Computed values

Formula  Symmetry  Functional  Remark  net magnetic moment μ [μB/atom]
Sc₂AuBiO₆  C2/m  r2SCAN+rVV10  -  0.00
InMg₃N₃  P2₁/c  r2SCAN  -  0.00
NiAs-type MgTe  P63/mmc  r2SCAN+rVV10  -  0.00
sinoite (Si₂ON₂)  -  r2SCANh  -  0.00
NpPd2Sb  P21/m  r2SCAN+rVV10  the magnetic order is undecided  0.00
FeNiCs₂O₄  C2  r2SCAN+U  -  0.00
Ir₂CoFe  P4mm  r2SCAN  -  0.00
Sn₂WTi  P4/n  r2SCAN  -  0.00
WTlO₃  I4₁/a  r2SCAN+U  -  0.17
Fe₂SeS₂  P1  r2SCAN+rVV10  -  0.00
Ti₂Sr₂AsF₅  P4/nmm  r2SCAN+U  -  0.00
ErMo3  Pmc21  r2SCAN  4f moments left out  0.02
Tl₅Au₂Tc  P4/nmm  r2SCAN  -  0.00
TiRhInO₅  Cc  r2SCAN  -  0.00
Pt₂Pd₂Mn  C2/m  r2SCAN  -  0.00
MnSi₂B₁₂  Pnma  r2SCAN  -  0.00
Fe₄LaLi₂As₄  I4/mmm  r2SCAN  -  0.00
FeMnZr  P4̄m2  r2SCAN  -  0.00
Sc4Fe7Si  P-3m1  r2SCAN  -  0.00
InBa₃N₃  P4/nmm  r2SCAN  -  0.00
PtSi  P2₁3  r2SCAN  -  0.00
MnMo₃  Pm3̄n  r2SCAN  -  0.00
AlFeIr₂  P4/mmm  r2SCAN  -  1.11
ReWC₂  P6̄m2  r2SCAN  -  0.00
BiCrBPTe6  P1  r2SCAN+rVV10  the magnetic order is undecided  0.30
CrTa₁₇C₉  P3m1  r2SCAN  -  0.00
Ru2B3  P63/mmc  r2SCAN  -  0.00
AuZn₂O₃  C2/m  r2SCAN  -  0.00
MgCaLi₂As₂  F4̄3m  HSE06  -  0.00
Al₂CuMn₂Mo₂B₂  Cmmm  r2SCAN  -  0.00
ZnTa  Pnma  r2SCAN  -  0.00
AlZnAgO₃  P2₁  r2SCAN  -  0.00